- Zr₄GeC₃ (P6₃/mmc): r2SCAN shear modulus G 129 GPa, elastic modulus (E) 313 GPa